DFT results

r2SCAN+D3(BJ) gives a neutral O vacancy in La6Al2O (space group Fm-3m) (36-atom cell, from the pure elements) (remark: doubtful: it includes the strain energy of another functional's geometry) an E$_{form}$ of 5.48 eV.
PET-MAD-S 1.6 (machine-learned potential) gives a neutral Se interstitial in Ca8N4Se (space group I-4m2) (26-atom cell, from the pure elements) an E$_{form}$ of -4.06 eV.
DFT-HSE06 predicts that a neutral vacant S site (site 3 of 4) in monoclinic Mg$_{2}$Pb$_{5}$S$_{7}$ (space group C2/m, no. 12) (42-atom supercell, elemental reference states) (remark: doubtful: it includes the strain energy of another functional's geometry) has an E$_{form}$ of 2.03 eV.
r2SCAN+D3(BJ)-ATM+SOC predicts that a neutral vacant P site in orthorhombic Ga$_{5}$NP$_{2}$As$_{2}$ (space group Imm2, no. 44) (30-atom supercell, elemental reference states) (remark: doubtful: it includes the strain energy of another functional's geometry) has an E$_{form}$ of 3.47 eV.
AM05 gives a neutral vacant Sn site in hexagonal ScPdSn (space group P-62c, no. 190) (36-atom supercell, elemental reference states) (remark: doubtful: it includes the strain energy of another functional's geometry) an E$_{form}$ of 2.94 eV.
BLYP gives neutral Al on the Ga site (site 2 of 3) in monoclinic ordered In$_{0.25}$Ga$_{0.375}$Al$_{0.375}$N (space group Cm, no. 8) (32-atom supercell, elemental reference states) (remark: doubtful: it includes the strain energy of another functional's geometry) an E$_{form}$ of -2.60 eV.
r2SCAN+rVV10 predicts that a neutral vacant Cd site in tetragonal Cd$_{4}$FeOSe$_{4}$ (space group I-4, no. 82) (30-atom supercell, elemental reference states) (remark: doubtful: it includes the strain energy of another functional's geometry) has an E$_{form}$ of 1.82 eV.
DFT-PBEsol gives a neutral Co vacancy in W2IrCo (space group P4/mmm) (32-atom cell, from the pure elements) an E$_{form}$ of 3.21 eV.
r2SCAN+SOC gives a neutral Zn-on-Y antisite in YZnGa2 (space group P4/mmm) (32-atom cell, from the pure elements) (remark: doubtful: it includes the strain energy of another functional's geometry) an E$_{form}$ of 3.47 eV.
DFT-r2SCAN predicts that neutral Ag on the Zr site in tetragonal Zr$_{2}$AgAl$_{2}$ (space group P4/mbm, no. 127) (40-atom supercell, elemental reference states) has an E$_{form}$ of 1.81 eV.
rev-vdW-DF2 gives a neutral Li interstitial in Sn4GeSe10 (space group P-3m1) (45-atom cell, from the pure elements) (remark: doubtful: it includes the strain energy of another functional's geometry) an E$_{form}$ of -1.83 eV.
r2SCAN+rVV10 predicts that the neutral O self-interstitial in orthorhombic lithium manganese(III) oxide (LiMnO$_{2}$) (space group Fddd, no. 70) (32-atom supercell, elemental reference states) has an E$_{form}$ of 2.09 eV.